{"compound": "AgMgRbTe₂", "space_group": "I-4m2", "method": "DFT-PBEsol", "lowest Γ-point phonon frequency excluding acoustic modes (imaginary reported as negative) [1/cm]": 47.35, "orientationally averaged electronic relative permittivity ε_r,∞": 6.415, "direction-averaged n(0)": 2.533}
{"compound": "O₃TiZn", "space_group": "Cmc2₁", "system": "[010] axis strained uniaxially by +3%", "method": "DFT-PBEsol", "lowest Γ-point phonon frequency excluding acoustic modes (imaginary reported as negative) [1/cm]": -25.88, "orientationally averaged electronic relative permittivity ε_r,∞": 6.108, "direction-averaged n(0)": 2.471}
{"compound": "AlN₄Sc₃", "space_group": "I4/mmm", "method": "DFT-PBEsol", "lowest Γ-point phonon frequency excluding acoustic modes (imaginary reported as negative) [1/cm]": 91.75}
{"compound": "InMg₂", "space_group": "Immm", "method": "DFT-r2SCAN", "lowest Γ-point phonon frequency excluding acoustic modes (imaginary reported as negative) [1/cm]": 97.40}